Simulation summary

compound  space group  system  theory  remark  defect formation enthalpy ΔH_f [eV]
Sc₅InAl₂  I4/mcm  neutral scandium-site vacancy (12-fold site), 32-atom cell, μ_i = μ_i(pure element)  r2SCAN+SOC  doubtful: it includes the strain energy of another functional's geometry  2.32
Ir2AuZn3  Cmmm  neutral Ir vacancy, 24-atom cell, from the pure elements  hybrid DFT (HSE06)  doubtful: it includes the strain energy of another functional's geometry  0.85
AgMnTiS₄  Imma  neutral sulfur on the silver site, 28-atom cell, μ_i = μ_i(pure element)  DFT (r2SCAN)  doubtful: it includes the strain energy of another functional's geometry  1.38
Ta3Nb2Au  P4/mmm  neutral Ta vacancy (next to 4 Au, 4 Nb and 6 Ta), 24-atom cell, from the pure elements  SevenNet-0 (machine-learned potential)  -  1.56